crystal & case & method & remark & modification-induced vacuum level shift, measured against the potential deep inside the slab [eV] \\
\hline
Cl-terminated Ge(100)-(2×1), one Cl per dimer atom, after substituting F for 1.6 Cl per nm² & 1.28 nm² cell & r²SCAN+rVV10 & this method missed its lab check on level shifts & 0.14 \\
H-terminated 4H-SiC(0001) (one H per top Si atom) after adsorption of 6.1 HCl per nm² & 0.98 nm² cell & HSE06//r²SCAN+rVV10 & a rebuilt layer, which a real surface needn't reach; on the hexagonally stacked one of this polytype's two terraces; r2SCAN+rVV10 missed its lab check on level shifts & 0.57 \\